With HSE06, we obtain for DyTaN2 [Pnma] (remark: 4f levels left out) a calculated band gap Eg of 0.00 eV.
Calculations on monoclinic ordered Mg0.75Zn0.25O [Cm] with r2SCAN+rVV10 yield a calculated band gap Eg of 3.17 eV.
With HSE06, we obtain for triclinic Cs2GeTe3 [P-1] a calculated band gap Eg of 1.65 eV.
With r2SCAN, we obtain for tetragonal Fe3S [P4/nmm] a calculated band gap Eg of 0.00 eV.